Simulation summary

Crystal; System; Theory; Remark; ΔE_rxn for passivation (ref. molecular H2, EF at Si midgap, neg. = exothermic) [eV]
Si vacancy-3H complex in the near-interface region of SiO2 on Si(001) (model no. 2); distance from interface 1 into the Si: 2.7 Å; HSE06; "one site in one model; includes a wider rearrangement of the stack; not checked against measurements"; -1.91